Simulation summary

compound & symmetry & system & functional & remark & result \\
\hline
amorphous In-Ga-Zn oxide (In:Ga:Zn = 10:1:1) & - & 13 non-hydroxyl O atoms (those within 4 Å of the defect) at interstitial H (charge +1; as a hydroxyl; nearest metals Zn at 2.5 Å, In at 2.8 Å, In at 2.9 Å, In at 2.9 Å and In at 3.0 Å) & DFT (r2SCAN) & not checked against measurements; a learned potential made the glass; without the cell's charged background, about 0.2 eV higher per unit of positive charge & initial-state contribution to the mean oxygen 1s binding-energy shift from the same atoms in the absence of the defect 0.11 eV \\
a-GaZnO (Ga:Zn = 1:2) & - & O atom (neighbours Zn at 1.89 Å (which has 4 O), Zn at 1.92 Å (4 O), Zn at 2.00 Å (4 O), Zn at 2.13 Å (3 O); 3.31 Å from the defect) at an O vacancy (charge 0; the missing O was bonded to 1 Ga and 2 Zn; nearest metals Zn at 1.6 Å, Zn at 1.6 Å, Ga at 1.6 Å, Zn at 3.3 Å and Zn at 3.4 Å), spectrum broadened by 1 eV, photon energies calibrated using the experimental ZnO peak & r2SCAN with a full core hole & not checked against measurements; a learned potential made the glass & O K-edge absorption intensity at the top of peak 1 of 3 (as a cross section) 0.89 Mb; O K-edge XAS intensity at the top of peak 2 of 3 (as a cross section) 0.61 Mb; O K-edge NEXAFS cross section at the 3rd of 3 maxima 0.43 Mb \\
sapphire (Al2O3) & - & Y_Al–V_O center, total magnetic moment 1 μB for q = -1 and 0 μB for q = -2 & hybrid DFT (HSE06) & the spin is unsure; such values missed their lab check & reorganization energy in charge state -1, from the optimized geometry of charge state -2 1.21 eV; Huang–Rhys factor for lattice relaxation after the charge-state change -2 → -1, evaluated in charge state -1 20; effective phonon energy ħΩ in charge state -1, along the -1/-2 configuration coordinate 51 meV; reorganization energy in charge state -2, from the optimized geometry of charge state -1 1.16 eV; Huang–Rhys factor for lattice relaxation after the charge-state change -1 → -2, evaluated in charge state -2 19; effective phonon energy ħΩ in charge state -2, along the -1/-2 configuration coordinate 51 meV \\
unmodified (001) face of monoclinic-phase ZrO2 & - & etch step CH3Cl(g) → CH3 (on 1 O) + Cl (on 2 Zr) (CH3Cl breaking its C-Cl bond), 1.07 nm² supercell & rev-vdW-DF2//r2SCAN+rVV10 & not checked against measurements; the surface is metastable, as it has a lower form & E_ads of the reactant prior to reaction (more negative = stronger binding) -0.73 eV; reaction energy referenced to the separated reactants -1.73 eV \\
polar orthorhombic (Pca21) HfO2 with Ca on 3.12% of the cation sites and Mo on 3.12% of the cation sites & - & stress-free, one quasi-random Hf30CaMoO64 cell, lowest unconstrained path found for polarization reversal in 32 formula units & DFT-LDA & not checked against measurements & polarization reversal barrier 45.3 meV per formula unit \\
a-GaZnO (Ga:Zn = 2:1) & - & O atom (bonded to 2 Ga and 1 Zn; 3.48 Å from the defect) at an O vacancy (charge 0; the missing O was bonded to 2 Ga and 2 Zn; nearest metals Zn at 1.6 Å, Zn at 1.6 Å, Ga at 1.9 Å, Ga at 2.5 Å and Ga at 3.5 Å) & HSE06 on r2SCAN geometries & such values missed their lab check; a learned potential made the glass & ¹⁷O quadrupolar coupling constant C_Q 5.34 MHz \\
aqueous cleavage of the Si-O bond of Si(C6H5)(OH)2-OSiH3 (a cluster model of a low-k film or a silane's monolayer) by HF with H3O⁺ & - & associative reaction path, 1 M etchant as a preformed complex, 3 added explicit waters & PBE0-D3(BJ)/SMD//B3LYP-D4 & this method missed its lab check & ΔG‡ at 25 °C (maximum rise in G from the reactants or any prior minimum) 56.5 kJ mol⁻¹; per-bond log10 TST rate (rate in s⁻¹) for 1 M preassociated etchant at T = 25 °C 2.9 \\
clean (110) surface of tungsten & - & Al atom (bonded to 3 Cl, and to 3 W of the surface) of intact adsorbed AlCl3, at a coverage of 0.88/nm² & r2SCAN ΔSCF on r2SCAN+rVV10 geometries & not checked against measurements; at best metastable, as a reacted form is lower & XPS chemical shift of Al 2p3/2 vs. Al bonded to 3 Cl in AlCl3(g) (adsorbate-free surface work function added) -3.90 eV; initial-state Al 2p3/2 binding energy shift (vs. Al bound to 3 Cl in gaseous AlCl3, work function of the adsorbate-free surface added) -0.96 eV; final-state (FS) term of the Al 2p3/2 CLS (ref. Al bound to 3 Cl in AlCl3 gas, adsorbate-free surface WF added) -2.94 eV \\
complex of one oxygen vacancy and 2 hydrogen atoms near the m-HfO2(001)/a-SiO2 interface & - & distance to interface 1 = 5.9 Å, in m-HfO2 & hybrid DFT (HSE06) & one site in one model; the passivant doesn't stay bonded at the defect; its depth differs with its charge; this method missed its lab check & E_t − E_V (+4/+2, m-HfO2) 1.71 eV \\
NH2 adsorbed on Ru(0001) precovered with 1.9 Me-amd per nm² & - & 1.59 nm² cell, Me-amd: N,N'-dimethylacetamidinate & RPBE//rev-vdW-DF2 & the same calculation in rev-vdW-DF2 missed its lab check on clean surfaces; the clean surface's cell may differ in width & weakening of adsorption relative to the clean surface (positive if weaker) 0.12 eV \\
all-amorphous Al2O3-on-InGaZn4O7 stack & - & O atom (bonded to 1 H at 0.97 Å and 2 Al at 1.87 to 1.88 Å; bonded to the added H; 2.7 Å into the amorphous Al2O3 from the interface) at an O vacancy with added 2 H (charge +4; 1.6 Å into the amorphous Al2O3 from the interface) in a stack & PBEsol ΔSCF on HSE06 geometries & atoms' shifts narrowly missed their lab check; one small model of the interface; includes a wider rearrangement of the stack; atoms move off their sites; the passivant doesn't stay bonded at the defect & O 1s BE shift (reference: mean peak position inside the amorphous Al2O3, defect absent) 2.28 eV; ΔE_init(O 1s) relative to the mean binding energy inside defect-free a-Al2O3 1.91 eV; O 1s final-state shift, referenced to the mean peak position in the interior of the pristine amorphous Al2O3 0.37 eV \\
RuAl & Pm-3m & Cu-C pair (Cu on Ru's site and interstitial C), CsCl type structure, 108-site supercell & PBEsol on rescaled r2SCAN geometries & not checked against measurements & maximum binding energy among the configurations examined (attraction positive) -0.070 eV \\
4H-SiC & No. 186 & B_C–S_C center, 4H polytype, charge 0, spin 1/2, on the hexagonal site of C and the quasi-cubic site of C, about C1 symmetry, nucleus: C with 4 Si at 1.84 to 1.90 Å, 1.84 Å from the atom with the most spin & DD-PBE0 on HSE06 geometries & probably depends on the cell's size & spin-up minus spin-down electron count in the atom's Voronoi cell 0.025 electrons \\
near-interface Ga dangling bond (three N neighbours) with an extra O, SiO2 on polar-face GaN & - & Ga-face GaN(0001)/SiO2, interface no. 1, 0.7 Å on the GaN side & hybrid DFT (HSE06) & one site in one model; the passivant also bonds to other atoms & total spin magnetic moment (q = +1) 0.00 Bohr magnetons; shortest bond distance from the O atom, to a neighboring O, charge state +1 1.454 Å; IAO charge of the O atom, charge state +1 -0.38 e \\
the reaction Al(CH3CH(CH2)CH3)(MeCp)* → Al(MeCp)* + CH3CH(CH2)CH3* on Al-terminated D023-ZrAl3(110) & - & - & r2SCAN+rVV10//rev-vdW-DF2 & this method puts whole depositions too far uphill & ΔE of reaction with adsorbates at infinite separation -0.20 eV \\
HfZrO4 & No. 7 & Y_Zr–V_O center, polar orthorhombic phase, Hf and Zr in alternate (001) planes, charge 0, spin 1/2, on the O site with 1 Hf and 2 Zr at a mean 2.11 Å, about C1 symmetry, nucleus: O with 2 Hf at 2.04 to 2.13 Å and 1 Zr at 2.17 Å, 2.13 Å from the atom with the most spin & DD-PBE0 on HSE06 geometries & - & isotropic part of the ¹⁷O hyperfine tensor -7.87 MHz; ¹⁷O anisotropic hfi parameter (A∥ − a)/2 -1.85 MHz; oxygen-17 quadrupole coupling constant (QCC) 2.25 MHz; spin-up minus spin-down electron count in the atom's Voronoi cell 0.035 electrons \\
C-doped BP (F-43m, 3.12% of P sites substituted, 1.3×10²¹ cm⁻³) & - & neutral dopants arranged periodically, fixed undoped r2SCAN cell, without spin-orbit interaction & DFT (r2SCAN) & not checked against measurements & number of valence-band holes per acceptor 1 \\
an O vacancy near the interface of SiO2 on relaxed Si0.25Ge0.75(001) & - & 5.4 Å into the amorphous SiO2 from interface 1, total charge 0, reaction: Si-Si + H2 → Si-H + H-Si & r2SCAN + transition-state theory with a kT/h prefactor & one path at one site in one model; may include a change elsewhere in the stack; not checked against measurements & log10(k_forward [s⁻¹]), ZPE included, at 125 °C -14.4; log10(k_forward [s⁻¹]), ZPE included, at 400 °C -3.0; log10 k_−1 (k_−1 in s⁻¹, reverse step, ZPE-corrected) at 125 °C -26.3; log10 k_−1 (k_−1 in s⁻¹, reverse step, ZPE-corrected) at 400 °C -10.0 \\
reaction iPr-dad* → CH3CH(CH3)NCHCNCH(CH3)CH3* + H* on Co/Si-terminated CoSi2(110) & - & iPr-dad: 1,4-diisopropyl-1,4-diazabutadiene & harmonic transition-state theory on RPBE//rev-vdW-DF2 & - & lg(k_fwd/s⁻¹) at 200 °C 9.1; lg(k_fwd/s⁻¹) at 300 °C 9.9; lg(k_fwd/s⁻¹) at 400 °C 10.5; log10 of the reverse rate constant in s⁻¹ at 300 °C, per site at unit coverages 5.5; log10 of the reaction probability per incident gas molecule at 300 °C -8.0 \\
a-GaZnO (Ga:Zn = 1:5) & - & O atom (bonded to 1 Ga and 3 Zn; 2.77 Å from the defect) at an O vacancy holding two H (charge 0; as two H on metals; the missing O was bonded to 1 Ga and 3 Zn; nearest metals Zn at 1.6 Å, Ga at 2.0 Å, Zn at 2.2 Å, Zn at 2.3 Å and Ga at 3.3 Å) & DFT (r2SCAN) & not checked against measurements; a learned potential made the glass; with the core hole its sign may differ & initial-state O 1s binding energy relative to the average for oxygen in the defect-free film 0.21 eV; initial-state contribution to the O 1s binding energy shift, referenced to the same atom with no defect present -0.10 eV \\
diamond (C) & - & Mg_C–Sn_C center, spin-1/2 center with charge +1, near-Cs symmetry & DD-PBE0 on HSE06 geometries & - & total spin population on the C atoms 0.97 electrons; total spin population on the Mg atoms 0.02 electrons; total spin population on the Sn atoms 0.01 electrons \\
alpha-quartz SiO2 & P3221 & Sn on Si's site next to interstitial Li, charge 0, spin 1/2, about C1 symmetry, nucleus: Li with 4 O at 1.83 to 2.00 Å and 1 Si at 2.59 Å, part of the defect, 2.9 Å from the atom with the most spin & PBEsol on HSE06 geometries & - & isotropic HFCC of ⁷Li 1.69 MHz; lithium-7 axial hyperfine parameter (A∥ − a_iso)/2 0.87 MHz; ⁷Li quadrupolar coupling constant C_Q -0.14 MHz; spin-up minus spin-down electron count in the atom's Voronoi cell 0.003 electrons \\
a-InGaO (In:Ga = 1:1) & - & Ga atom (neighbours O at 1.80, 1.83, 1.84 and 2.00 Å; nearest metal Ga at 2.77 Å; 2.45 Å from the defect) at an O vacancy (charge +2; the missing O was bonded to 1 In and 2 Ga; nearest metals In at 2.2 Å, Ga at 2.4 Å, Ga at 2.8 Å, In at 2.9 Å and In at 3.4 Å) & LAK on r2SCAN geometries & such values missed their lab check; a learned potential made the glass; includes a lasting rearrangement of the glass & ⁷¹Ga NMR quadrupolar coupling parameter C_Q 35.2 MHz; η_Q 0.20 \\
aqueous cleavage of the Si-Si bond of SiH(OSiH3)2-SiH3 (a cluster model of silicon's native oxide) by water (helped by NH3) & - & plus 3 explicit H2O, etchant conc. 1 M, proceeding associatively & ωB97M-V/SMD//B3LYP-D4 & this method missed its lab check & E_elec(RC) rel. to isolated reactants -31.0 kJ mol⁻¹; electronic energy of the first transition state (Si–O bond formation with hydrogen transfer) with respect to the isolated reactants -12.3 kJ mol⁻¹; electronic energy change from the separated reactants to the first intermediate (adduct) -48.5 kJ mol⁻¹; TS2 electronic energy referenced to the free reactants (Si-Si bond-breaking step) -23.7 kJ mol⁻¹; electronic energy of the second intermediate (bond cleaved, new group on the central atom) relative to the separated reactants -41.8 kJ mol⁻¹; electronic energy of the hydrogen-transfer transition state (TS3) referenced to the infinitely separated reactants -35.8 kJ mol⁻¹ \\
clean Si(100)-p(2×2) buckled-dimer surface after addition of 0.8 HBr per nm² & - & recoil ejection of SiH from the surface, 8.174 eV of recoil energy imparted along the outward normal to the entire SiH moiety, attached via 3 Si–Si bonds with its Si lying 2.02 Å beneath the topmost atom, 1.18 nm² simulation cell, 0 K, single run & r2SCAN molecular dynamics & - & E_k of SiH normal to the surface (t = 7.47 fs) 7.11 eV; E_k of SiH normal to the surface (t = 15.62 fs) 4.88 eV; E_k of SiH normal to the surface (t = 26.1 fs) 2.56 eV; E_k of SiH normal to the surface (t = 39.28 fs) 1.57 eV; E_k of SiH normal to the surface (t = 56.06 fs) 1.01 eV; E_k of SiH normal to the surface (t = 76.09 fs) 0.77 eV \\
pristine bixbyite-type Y2O3(111) & - & C atom (in C5H7O2; bonded to H and 2 C) of reacted acetylacetone (enol) (split into C5H7O2 (on Y) and H (on O)), at a coverage of 0.52/nm² & HSE06 ΔSCF on r2SCAN+rVV10 geometries & not checked against measurements; other products may be lower & C 1s XPS chemical shift vs. C bonded to H and 2 C in the free acetylacetone (Hacac) molecule -0.76 eV \\
β-Si3N4(0001) slab covered with 6.0 Cl/nm² and 6.0 NH/nm² & - & etch step (*N)2(*NH)SiCl + HCl(g) + H2O(g) → (*N)2SiCl2···*NH2 + H2O(g) (HCl adding across the Si-N back bond (to *NH), with H2O as the proton's relay), cell area 1.50 nm² & transition-state theory on HSE06-D3(BJ)//r2SCAN+rVV10 with a ωB97M-V cluster correction & r2SCAN+rVV10 missed its lab check on barriers; a higher saddle may lie on the way; a lower path may exist; the products lie above the transition state & log10 of the rate constant in s⁻¹ for reaction from the adsorbed state at 25 °C -27.7; log10 of the rate constant in s⁻¹ for reaction from the adsorbed state at 250 °C -12.2; log10 of the rate constant in s⁻¹ for reaction from the adsorbed state at 600 °C -4.1 \\
parallel bilayer of MoSi2N4 in AbBcBbA AbBcBbA stacking & - & 1 GPa out-of-plane compression, bottom-to-top site notation, anions capitalized & rev-vdW-DF2 & not checked against measurements & energy (enthalpy) relative to AbBcBbA BcCaCcB stacking 77.66 meV per unit cell; interlayer gap Δz between the interfacial atomic planes 3.347 Å \\
SiO2 on the polar faces of 4H-SiC & - & O vacancy with added 2 H (charge +2; 1.2 Å into the amorphous SiO2 from the interface at the Si face (0001) of 4H-SiC; nearest its centre are O at 1.2 Å, O at 2.1 Å and Si at 2.2 Å) in a stack & PBEsol on HSE06 geometries & atoms' shifts narrowly missed their lab check; one small model of the interface; the passivant doesn't stay bonded at the defect & defect-induced initial-state O 1s CLS of a single atom at 3.2 Å from the centre of the defect 1.67 eV; defect-induced initial-state Si 2p CLS of a single atom at 3.3 Å from the centre of the defect 1.61 eV; defect-induced initial-state O 1s CLS of a single atom at 3.4 Å from the centre of the defect 0.77 eV; defect-induced initial-state C 1s CLS of a single atom at 3.7 Å from the centre of the defect 0.50 eV; initial-state O 1s BE shift due to the defect for the atom with the lower of 2 distinct values 3.8 Å from its center 0.65 eV; defect-induced ΔE_B(O 1s) (initial state, one atom 3.8 Å from the defect center, higher of 2 distinct values there) 1.20 eV \\
monoclinic HfO2 & P21/c & Ba on Hf's site next to S on O's site, charge -1, spin 1/2, on the O site with 3 Hf at a mean 2.08 Å, about C1 symmetry, nucleus: Hf with 7 O at 2.05 to 2.29 Å, 3.39 Å from the atom with the most spin & DD-PBE0 on HSE06 geometries & this charge is never the stable one & spin-up minus spin-down electron count in the atom's Voronoi cell -0.005 electrons \\
La2Si2O7 (amorphous) & - & one triplet O2 molecule, at one cell's bottleneck, in a ring of 3 La, 2 Si and 5 O atoms, centred 1.63 Å from the nearest atom of the undisturbed glass, closest contact O to O 2.34 Å, at the transition state & r2SCAN+rVV10 & a learned potential made the glass; bonds of the glass change; the search can miss sites where the gas takes an electron or reacts; one of the path's saddles is unconfirmed, so the barrier may be too low; a lower path may be missing & rigid-host harmonic ω_max of the guest 1440 cm^-1; 2nd highest harmonic frequency of the guest (host atoms fixed) 340 cm^-1; 3rd highest harmonic frequency of the guest (host atoms fixed) 280 cm^-1; 4th highest harmonic normal-mode frequency of the gas species with the glass network fixed 190 cm^-1; 5th highest harmonic normal-mode frequency of the gas species with the glass network fixed 140 cm^-1 \\
polar orthorhombic (Pca21) Hf0.5Zr0.5O2 with Pr on 12.5% of the cation sites and compensating vacancies on 3.12% of the O sites & - & zero stress, one Hf14Zr14Pr4O62 special quasirandom structure (SQS) & DFT (PBEsol) & not checked against measurements & a 5.279 Å; b-axis lattice constant 5.096 Å; c-axis lattice parameter 5.150 Å \\